Simulation summary

According to LDA, ordered NiGe$_{0.5}$Si$_{0.5}$(001) surface [P2$_1$, #4] (9.1 Å thick layer) has a ⟨d$_{NN}$⟩ of 2.272 Å, a distance between the top and bottom atomic planes of the slab of 8.429 Å and a minimum distance between any two atoms of 2.172 Å.
According to LAK, Hf$_4$ZrTiN$_4$ [Pm, #6] has a N(E) within ~0.4 eV of E$_F$ of 0.331 states/eV per atom.
According to MACE-MPA-0 (machine-learned potential), a nanosheet of 1T-hafnium diselenide (1L) (remark: doubtful: it includes the strain energy of another functional's geometry) has a heat of formation of -1.35 eV/atom.
According to optB88-vdW, a neutral Te vacancy (site 4 of 7) in WMo3STe7 [Pm] (48-atom cell, from the pure elements) (remark: doubtful: it includes the strain energy of another functional's geometry) has a formation enthalpy of 1.96 eV.
At the PET-OMAD-S (machine-learned potential) level, cubic aluminum phosphide(110) surface (9.7 Å thick layer) shows a γ$_{surf}$ of 1.02 J/m2.
At the PBEsol level, Mn$_2$CoZnF$_8$ [P2/m, #10] shows a largest on-site spin moment of 4.489 Bohr magnetons.
According to r2SCAN, YGe$_3$(001) surface [Cmcm, #63] (5.8 Å thick layer) has a work function Φ of 4.10 eV.
According to LDA, Hf$_2$CN(010) surface [Pmmn, #59] (9.1 Å thick layer) has a work function Φ of 3.01 eV.
At the SCAN level, TaW2N3 [Pm] shows a N(E) within ~0.4 eV of E$_F$ of 0.450 states/eV per atom.
At the r²SCAN+D3(BJ) level, a (11$\bar{2}$0)-oriented film of silver (thickness ≈ 7 Å, Au substituted for the outermost Ag) (remark: doubtful: the k-mesh, or the interpolation on it, may be too coarse) shows a N(E) within ~0.2 eV of E$_F$ of 0.238 states/eV per atom.
At the r2SCAN level, A15 Mo$_3$Ge [Pm$\bar{3}$n, #223] shows a N(E) within ~0.4 eV of E$_F$ of 0.484 states/eV per atom.
At the HSE06 level, zinc-blende indium nitride shows a computed band gap of 0.39 eV. In the lab, it shows a band gap of 0.61 eV (zincblende, direct).
At the PET-MAD-S 1.6 (machine-learned potential) level, B11 ZrAg shows a heat of formation of -0.13 eV/atom.
According to PET-OMat-S (machine-learned potential), Y$_3$TlZnAsP$_3$ [R3m, #160] has an atomic volume of 31.0 Å3/atom.
According to HSE06@PBE, ordered AlP$_{0.5}$Sb$_{0.5}$ [R3m, #160] has a computed largest spacing between adjacent energy levels near the Fermi level of 1.036 eV and a computed energy gap between occupied and unoccupied states of 1.036 eV.
According to PBE, ordered GaP$_{0.5}$Sb$_{0.5}$ [R$\bar{3}$m, #166] has a heat of formation of -0.01 eV/atom.
According to PBE, In$_4$AlGaN$_6$ [Cm, #8] has an electron effective mass m* of 0.06 m0.
At the PBE level, substitutional nickel in body-centered cubic molybdenum (1 out of 32) shows a N(E) within ~0.4 eV of E$_F$ of 0.727 states/eV per atom.
At the LDA level, MnCoPtNi [Pmm2] shows a total magnetic moment per atom of 1.37 μ_B/atom.
At the r2SCAN level, RbO$_3$Br [R3m, #160] shows a computed smallest direct gap of 4.393 eV.
According to PBEsol, the (10-10) surface of Al6C3SeS2 [P31m] (10.4 Å film) has an ionization potential of 4.84 eV.
At the PBEsol level, a neutral carbon-site vacancy in La$_3$InC [Pm$\bar{3}$m, #221] (40-atom supercell) shows a N(E) within ~0.4 eV of E$_F$ of 0.773 states/eV per atom.
At the PBEsol level, a neutral N interstitial in beta-tin Si [I41/amd] (32-atom cell, from the pure elements) shows a formation enthalpy of 0.14 eV.
At the r2SCAN level, a neutral lithium-site vacancy in Li$_2$MgMn$_3$O$_8$ [R$\bar{3}$m, #166] (relative to the pure elements, supercell of 56 atoms) (remark: doubtful: it includes the strain energy of another functional's geometry) shows a formation enthalpy of 5.49 eV.